Simulation summary

Within harmonic transition-state theory on r²SCAN+rVV10//rev-vdW-DF2, the elementary step *CH$_3$CH$_2$CH$_2$CH → *CH$_3$CH$_2$CH$_2$C + *H on tetragonal-phase MoSi$_2$(110) with mixed Mo/Si termination (remark: the same calculation in rev-vdW-DF2 missed its lab check on barriers) is found to have a log10(k$_f$/s⁻¹) at 200 °C of 11.0, a log10(k$_f$/s⁻¹) at 300 °C of 11.4, a log10(k$_f$/s⁻¹) at 400 °C of 11.7 and a log₁₀(k_−1/s⁻¹), reverse step, per site with θ = 1 for each reacting adsorbate, T = 300 °C of 5.8.
Within harmonic transition-state theory on rev-vdW-DF2, (CH₃)₂NNH₂* → N(CH₃)₂* + NH₂* on ruthenium(0001) with a preadsorbed acac layer of 2.5 acac per nm² (1.59 nm² cell, acac: acetylacetonate) (remark: this method missed its lab check on clean surfaces' barriers; may be too fast, as any rise to the separated fragments isn't counted) is found to have a log10(k$_f$/s⁻¹) at 200 °C of 9.6, a log10(k$_f$/s⁻¹) at 300 °C of 10.2 and a log10(k$_f$/s⁻¹) at 400 °C of 10.7.
Within harmonic transition-state theory on optB88-vdW//rev-vdW-DF2, the reaction Rh(MeCp)(chd)* → Rh(cyclo[C(CH2)CHCHCHCH])(chd)* + H* on Rh(211) precovered with 1.7 (MeCp) per nm² (1.78 nm² cell, chd: 1,3-cyclohexadiene) (remark: the same calculation in rev-vdW-DF2 missed its lab check on clean surfaces' barriers; an adsorbed state may be short-lived; the layer has a lower arrangement that the search missed; may be too fast, as any rise to the separated fragments isn't counted) is found to have a log10(k$_f$/s⁻¹) at 200 °C of 6.8, a log10(k$_f$/s⁻¹) at 300 °C of 7.8 and a log10(k$_f$/s⁻¹) at 400 °C of 8.6.
the reaction Mo((CH3)3CN)2(N(CH3)2)2* → Mo((CH3)3CN)2(CH3NCH2)(N(CH3)2)* + H* on Mo(110) precovered with 14.3 Al per nm² (1.75 nm² cell) was studied in harmonic transition-state theory on r²SCAN+rVV10//rev-vdW-DF2 (remark: the same calculation in rev-vdW-DF2 missed its lab check on clean surfaces' barriers; may be too fast, as any rise to the separated fragments isn't counted), where its log10(k$_f$/s⁻¹) at 200 °C equals 3.3, its log10(k$_f$/s⁻¹) at 300 °C equals 5.0, its log10(k$_f$/s⁻¹) at 400 °C equals 6.3 and its log10 of the probability of reaction per surface impingement from the gas at 300 °C equals 0.0.
Within harmonic transition-state theory on optB88-vdW//rev-vdW-DF2, N$_2$H$_4$* decomposition to 2 NH$_2$* on the (211) surface of iridium already carrying 1.6 cyclopentadienyl (Cp) groups per square nanometer (lateral cell area: 1.82 nm²) (remark: the same calculation in rev-vdW-DF2 missed its lab check on clean surfaces' barriers) is found to have a log10(k$_f$/s⁻¹) at 200 °C of 12.4, a log10(k$_f$/s⁻¹) at 300 °C of 12.6, a log10(k$_f$/s⁻¹) at 400 °C of 12.8 and a log₁₀(k_−1/s⁻¹), reverse step, per site with θ = 1 for each reacting adsorbate, T = 300 °C of -10.1.
the reaction AlH3(N(CH3)3)* → AlH3* + N(CH3)3* on Al-terminated Al3Ta(110) precovered with 7.2 Cl per nm² (lateral cell area: 1.4 nm²) was studied in harmonic transition-state theory on r²SCAN+rVV10//rev-vdW-DF2 (remark: the same calculation in rev-vdW-DF2 missed its lab check on clean surfaces' barriers; the surface itself rearranges; an adsorbed state may be short-lived; the layer has a lower arrangement that the search missed; may include a further rebuilding of the surface; may be too fast, as any rise to the separated fragments isn't counted; further bonds break past the saddle), where its log10(k$_f$/s⁻¹) at 200 °C equals -1.0, its log10(k$_f$/s⁻¹) at 300 °C equals 1.7 and its log10(k$_f$/s⁻¹) at 400 °C equals 3.5.
Within harmonic transition-state theory on optB88-vdW//rev-vdW-DF2, CH$_3$N(CH$_3$)CH$_2$CHN(CH$_3$)CH$_3$* → CH$_3$N(CH$_3$)CH$_2$CH* + N(CH$_3$)$_2$* on Al-terminated NiAl(100) (remark: the same calculation in rev-vdW-DF2 missed its lab check on barriers) is found to have a log10(k$_f$/s⁻¹) at 200 °C of 7.3, a log10(k$_f$/s⁻¹) at 300 °C of 8.5, a log10(k$_f$/s⁻¹) at 400 °C of 9.3 and a log₁₀(k_−1/s⁻¹), reverse step, per site with θ = 1 for each reacting adsorbate, T = 300 °C of -6.1.
Within harmonic transition-state theory on r²SCAN+rVV10//rev-vdW-DF2, Si$_3$H$_8$(ads) → SiH$_3$SiH$_2$SiH$_2$(ads) + H(ads) on C54 TiSi$_2$(111) (Si termination, CH$_3$CH(CH$_3$)O precoverage 4.4 nm⁻²) (lateral cell area: 1.36 nm²) (remark: the same calculation in rev-vdW-DF2 missed its lab check on clean surfaces' barriers; the surface itself rearranges; the layer rearranges into a lower form than its reference; an adsorbed state may be short-lived; it may split as it lands; the layer has a lower arrangement that the search missed; the saddle has no imaginary mode on a rigid slab; counts from the reactant's rearranged layer; the top may be too high, as its layer is in a higher form than the reactant's; the search may have missed a lower arrangement of the layer; the barrier may be too low, as DFT didn't follow the whole path) is found to have a log10(k$_f$/s⁻¹) at 200 °C of -9.6, a log10(k$_f$/s⁻¹) at 300 °C of -6.4 and a log10(k$_f$/s⁻¹) at 400 °C of -4.2.
the reaction AlH3(N(CH3)3)* → AlH3* + N(CH3)3* on Al-terminated RuAl(100) precovered with 2.5 (EtCp) per nm² (lateral cell area: 1.61 nm²) was studied in harmonic transition-state theory on rev-vdW-DF2 (remark: this method missed its lab check on clean surfaces' barriers; the layer rearranges into a higher form than its reference, and a lower one may exist; the barrier may be too high, as the path starts above the reactants' lowest state; the search may have missed a lower arrangement of the layer; only an estimate, as no saddle converged; may be too fast, as any rise to the separated fragments isn't counted), where its log10(k$_f$/s⁻¹) at 200 °C equals 7.9, its log10(k$_f$/s⁻¹) at 300 °C equals 8.9 and its log10(k$_f$/s⁻¹) at 400 °C equals 9.6.